* ordered Sr0.25Ca0.75Te0.5S0.5 (Cmmm, no. 65), ε_biax = +0.75% in the (001) plane: r2SCANh+SOC computed bandgap 2.6 eV
* ScZn2 (P6/mmm, no. 191): HSE12s computed bandgap 0.0 eV
* ordered In1.5Al0.5O3 (P-6m2, no. 187), +1.6% axial strain in the [11-20] direction: evGW0@r2SCAN computed bandgap 2.9 eV
* Ag3SbTe4 (C2/m, no. 12): HSE06 computed bandgap 0.0 eV